{"compound": "H at the Σ3 [1-10] symmetric tilt grain boundary with (111) boundary plane in bcc Mo", "system": "solute concentration per unit boundary area: 1.45 nm⁻²", "method": "RPBE", "remark": "the same calculation in r2SCAN missed its lab check", "impurity segregation energy at its preferred segregation site, relative to its preferred site in bulk molybdenum (negative if bound) [eV]": -0.88}